{"formula": "Br2CsTl", "sg": "No. 166", "xc": "r2SCAN+rVV10", "n-type DOS effective mass [mₑ]": 0.48, "effective density of states at the conduction band edge at 300 K [per cm³]": 8.3e+18, "CB1–CB2 separation [eV]": 1.85, "hole mass [mₑ]": 2.4, "mh* (DOS) [mₑ]": 7.0, "valence-band effective DOS at 300 K [per cm³]": 4.7e+20}
{"formula": "RbGeCl2F", "sg": "P21/m", "xc": "r2SCAN+rVV10", "n-type DOS effective mass [mₑ]": 8.7, "effective density of states at the conduction band edge at 300 K [per cm³]": 6.4e+20, "CB1–CB2 separation [eV]": 0.00, "hole mass [mₑ]": 3.3, "mh* (DOS) [mₑ]": 5.6, "valence-band effective DOS at 300 K [per cm³]": 3.3e+20}
{"formula": "CrCsO8Te2", "sg": "No. 147", "xc": "r²SCAN", "n-type DOS effective mass [mₑ]": 0.69, "effective density of states at the conduction band edge at 300 K [per cm³]": 1.4e+19, "splitting between the lowest CB and the next like-spin CB [eV]": 0.44, "hole mass [mₑ]": 17, "mh* (DOS) [mₑ]": 12, "valence-band effective DOS at 300 K [per cm³]": 1.1e+21}
{"formula": "Cl6CrNaRb2", "sg": "No. 225", "xc": "r2SCAN+U+rVV10", "n-type DOS effective mass [mₑ]": 2.0, "effective density of states at the conduction band edge at 300 K [per cm³]": 6.9e+19, "splitting between the lowest CB and the next like-spin CB [eV]": 0.18, "hole mass [mₑ]": 2.4, "mh* (DOS) [mₑ]": 7.4, "valence-band effective DOS at 300 K [per cm³]": 5e+20}
{"formula": "Br6CsGeY", "sg": "No. 149", "xc": "r2SCAN+rVV10", "n-type DOS effective mass [mₑ]": 2.9, "effective density of states at the conduction band edge at 300 K [per cm³]": 1.3e+20, "CB1–CB2 separation [eV]": 0.18, "hole mass [mₑ]": 21, "mh* (DOS) [mₑ]": 17, "valence-band effective DOS at 300 K [per cm³]": 1.7e+21}
{"formula": "AgO9P3Sr", "sg": "No. 2", "xc": "r²SCAN", "n-type DOS effective mass [mₑ]": 0.62, "effective density of states at the conduction band edge at 300 K [per cm³]": 1.2e+19, "CB1–CB2 separation [eV]": 2.12, "hole mass [mₑ]": 11, "mh* (DOS) [mₑ]": 7.8, "valence-band effective DOS at 300 K [per cm³]": 5.5e+20}
{"formula": "AlCsP2SSe6", "sg": "No. 5", "xc": "r2SCAN+rVV10", "n-type DOS effective mass [mₑ]": 1.3, "effective density of states at the conduction band edge at 300 K [per cm³]": 3.5e+19, "CB1–CB2 separation [eV]": 0.53, "hole mass [mₑ]": 1.2, "mh* (DOS) [mₑ]": 2.2, "valence-band effective DOS at 300 K [per cm³]": 8.2e+19}
{"formula": "CH6GeI3N3", "sg": "No. 14", "xc": "r2SCAN+rVV10", "n-type DOS effective mass [mₑ]": 1.8, "effective density of states at the conduction band edge at 300 K [per cm³]": 6e+19, "CB1–CB2 separation [eV]": 0.00, "hole mass [mₑ]": 2.3, "mh* (DOS) [mₑ]": 3.4, "valence-band effective DOS at 300 K [per cm³]": 1.5e+20}
{"formula": "GaTaO4", "sg": "Pna21", "xc": "r²SCAN", "n-type DOS effective mass [mₑ]": 4.2, "effective density of states at the conduction band edge at 300 K [per cm³]": 2.2e+20, "CB1–CB2 separation [eV]": 0.00, "hole mass [mₑ]": 4.9, "mh* (DOS) [mₑ]": 8.0, "valence-band effective DOS at 300 K [per cm³]": 5.7e+20}
{"formula": "Ca3NiO6Ti", "sg": "No. 167", "xc": "r2SCAN+U", "n-type DOS effective mass [mₑ]": 15, "effective density of states at the conduction band edge at 300 K [per cm³]": 1.4e+21, "splitting between the lowest CB and the next like-spin CB [eV]": 0.00, "absolute energy difference between the majority- and minority-spin conduction band edges [eV]": 0.37, "hole mass [mₑ]": 7.1, "mh* (DOS) [mₑ]": 12}
{"formula": "C5H5Br5", "sg": "No. 14", "xc": "r2SCAN+rVV10", "n-type DOS effective mass [mₑ]": 6.7, "effective density of states at the conduction band edge at 300 K [per cm³]": 4.3e+20, "CB1–CB2 separation [eV]": 0.00, "hole mass [mₑ]": 5.5, "mh* (DOS) [mₑ]": 7.0, "valence-band effective DOS at 300 K [per cm³]": 4.7e+20}
{"formula": "InPb8Rb5", "sg": "No. 166", "xc": "r²SCAN", "n-type DOS effective mass [mₑ]": 0.82, "effective density of states at the conduction band edge at 300 K [per cm³]": 1.9e+19, "CB1–CB2 separation [eV]": 0.07, "hole mass [mₑ]": 0.21, "mh* (DOS) [mₑ]": 0.79, "valence-band effective DOS at 300 K [per cm³]": 1.8e+19}
{"formula": "B2CeCs2O6", "sg": "No. 166", "xc": "r²SCAN", "n-type DOS effective mass [mₑ]": 28, "effective density of states at the conduction band edge at 300 K [per cm³]": 3.7e+21, "CB1–CB2 separation [eV]": 0.13, "hole mass [mₑ]": 2.5, "mh* (DOS) [mₑ]": 4.2, "valence-band effective DOS at 300 K [per cm³]": 2.1e+20}
{"formula": "AuI4KO12", "sg": "No. 5", "xc": "r²SCAN", "n-type DOS effective mass [mₑ]": 9.0, "effective density of states at the conduction band edge at 300 K [per cm³]": 6.7e+20, "CB1–CB2 separation [eV]": 1.03, "hole mass [mₑ]": 12, "mh* (DOS) [mₑ]": 12, "valence-band effective DOS at 300 K [per cm³]": 1.1e+21}
{"formula": "C15H14N4O5", "sg": "No. 2", "xc": "r2SCAN+rVV10", "n-type DOS effective mass [mₑ]": 7.6, "effective density of states at the conduction band edge at 300 K [per cm³]": 5.3e+20, "CB1–CB2 separation [eV]": 0.13, "hole mass [mₑ]": 7.1, "mh* (DOS) [mₑ]": 7.7, "valence-band effective DOS at 300 K [per cm³]": 5.3e+20}
{"formula": "AgMnS4Zr", "sg": "No. 74", "xc": "r²SCAN", "n-type DOS effective mass [mₑ]": 1.2, "effective density of states at the conduction band edge at 300 K [per cm³]": 3.2e+19, "splitting between the lowest CB and the next like-spin CB [eV]": 1.15, "hole mass [mₑ]": 0.84, "mh* (DOS) [mₑ]": 1.2, "valence-band effective DOS at 300 K [per cm³]": 3.2e+19}